Simulation summary

1. triclinic SnGeS3Se (space group #1): DFT-LDA excess enthalpy over a mechanical mixture of C2 Sn2S3Se and C2 Ge2S3Se -3.277 meV/atom